Calculated properties

formula; symmetry; theory; max. phonon frequency [cm-1]; frequency of the highest longitudinal optical (LO) mode at the Γ point [cm-1]; average phonon frequency [cm-1]; equivalent Debye temperature for the first phonon frequency moment [K]; maximum phonon gap [cm-1]; energy of zero-point lattice vibrations [meV/atom]
YWO4; C2; r2SCAN+U; 860; 860; 360; 690; 21; 66.9
Ba2Sc2O5; Pnma; r2SCAN meta-GGA; 735; 735; 285; 547; 10; 53.0
Cu(SCN)2 (copper(II) thiocyanate); P-1; r2SCAN+rVV10; 2190; 2183; 476; 913; 1299; 88.5
InGeF7; P2_1; r2SCAN meta-GGA; 724; 724; 311; 598; 44; 57.9